First-principles data

According to ωB97M-V/SMD//B3LYP-D4, the first transition state in the aqueous cleavage of the Si-Sb bond of Si(OH)3-SbH2 (a cluster model of antimony-doped silicon) by OH⁻ (3 further explicit waters, etchant at 1 mol/L, associative path; at this point: Si-O forms) has a Wiberg index of the scissile Si–Sb bond to the leaving group of 0.88, a central Si atomic charge (IAO) of 1.52 e, a leaving-antimony IAO charge of 0.09 e and a forming-bond Si–O Wiberg index of 0.19.
According to r2SCAN on r2SCAN+rVV10 geometries, a C atom (bonded to 3 H and C, and to Hf of the surface; one of 2 alike) of intact adsorbed ZnEt2 on bare (001) surface of monoclinic HfO$_{2}$ (adsorbed at a surface density of 0.95 × 10¹⁴ per cm²) (remark: the surface is metastable, as it has a lower form) has a net Bader charge of the carbon atom in the ground state of 0.04 e, a q$_{Bader}$(C) with the core hole (hole charge included) of -1.05 e and a gain in QTAIM electron population of the adsorbate due to the core hole (exaggerates the charge transfer) of 0.17.